DFT results

- Ga2Pd4Mg3 in P-3m1: r2SCAN formation enthalpy -0.64 eV atom⁻¹
- Bi6YLa5 in C2/m: r²SCAN+rVV10 formation enthalpy -1.27 eV atom⁻¹
- Au5Pt2Ba5 in C2/m: r2SCAN formation enthalpy -0.80 eV atom⁻¹
- Ga2IrLa in P21/m: r2SCAN formation enthalpy -0.79 eV atom⁻¹
- SnRhPtO6 in P42nm: r2SCAN formation enthalpy -1.10 eV atom⁻¹
- KCaRhCl6 in P-31c: r²SCAN+rVV10 formation enthalpy -1.83 eV atom⁻¹
- Sc5Sb2 in Cmcm: r2SCAN formation enthalpy -0.75 eV atom⁻¹
- InY3Rb4O8 in R-3m: r2SCAN formation enthalpy -2.63 eV atom⁻¹
- Ra2CaPuO6 in C2/m: r²SCAN+U formation enthalpy -3.08 eV atom⁻¹
- CaPuO4 in R-3m: r²SCAN+U formation enthalpy -2.95 eV atom⁻¹
- K2SnS2 in P21/c: r²SCAN+rVV10 formation enthalpy -1.08 eV atom⁻¹
- Al4Pt13La6 in Im-3m: r2SCAN formation enthalpy -1.20 eV atom⁻¹
- Zn3Pt12Pd in P4/mmm: r2SCAN formation enthalpy -0.30 eV atom⁻¹
- PdAg3Cl8 in R-3m: r²SCAN+rVV10 formation enthalpy -0.60 eV atom⁻¹
- MoLi3Cl6 in P-31c: r²SCAN+U formation enthalpy -1.75 eV atom⁻¹
- BiAgMg in F-43m: r²SCAN+rVV10 formation enthalpy -0.13 eV atom⁻¹
- PbCmV2O8 in I-4m2: r2SCAN formation enthalpy -2.52 eV atom⁻¹
- IrMn3Ge in P213: r2SCAN formation enthalpy -0.33 eV atom⁻¹
- HgAgKBr5 in C2/c: r²SCAN+rVV10 formation enthalpy -0.78 eV atom⁻¹
- BaAg2Al4 in Cmmm: r2SCAN formation enthalpy -0.15 eV atom⁻¹
- OsCdAc2O8 in P-1: r2SCAN formation enthalpy -2.16 eV atom⁻¹
- Y3BiRu4O14 in R-3m: r2SCAN formation enthalpy -2.15 eV atom⁻¹
- Pd5La in P6/mmm: r2SCAN formation enthalpy -0.59 eV atom⁻¹
- NbV5Fe6 in Cmmm: r2SCAN formation enthalpy -0.02 eV atom⁻¹